DFT results

1. Ni5Au (P4/mmm): GGA-PBEsol density of states N(E) averaged over approximately EF ± 0.2 eV 1.590 states/eV per atom, spin polarisation of the electronic states near the Fermi level -75.17 %, shear modulus (VRH average) 78.98 GPa, Young's modulus E in the Hill approximation 210.9 GPa, c11 331.6 GPa, c12 141.5 GPa